In$_{2}$Al$_{8}$P$_{5}$Sb$_{4}$As in Cm, #8 by r2SCAN meta-GGA → V/N 25.0 A^3/atom
ZnBi2O6 in P42/mnm by PET-OMat-S (machine-learned potential) → V/N 13.6 A^3/atom